Calculated properties

Calculations on the band of the Si-O stretch of OH bonded to Si (mixed with the bend of OH bonded to Si; motion of the slab's own bonds; the higher in wavenumber of 2 such; one mode per cell) at the reacting site after the step O-SiMe3* + MoO2Cl2 → O-MoO2Cl* + SiMe3Cl (earlier: SiMe3(NMe2) binds at O-H and loses NMe2 as HNMe2) on (101) surface of α-cristobalite SiO2 with 4.9 Q³ silanols/nm² (in-plane cell area of 1.6 nm²) with PBEsol (remark: the product may have lower forms) yield an avg. bond length (stretching bonds) of 1.624 angstrom.

With PBEsol, we obtain for the band of the N-H stretch of weakly hydrogen-bonded NH bonded to two Si (one mode per cell) at the reacting site after the step O-H* + SiMe3(NMe2) → O-SiMe3* + HNMe2 on β-Si3N4(0001) with 6.0 OH and 6.0 NH per nm² (1.5 nm² cell) (remark: the product may have lower forms) an avg. bond length (stretching bonds) of 1.024 angstrom.

With PBEsol, we obtain for the band of the N-H stretch of NH bonded to three Hf (one mode per cell) at the reacting site after the step N-H* + HfCl4 → N-HfCl3* + HCl on aminated monoclinic HfO2(001), with 3.8 bridging NH2 and 3.8 bridging OH per nm² (1.1 nm² cell) (remark: the product may have lower forms) an avg. bond length (stretching bonds) of 1.026 angstrom.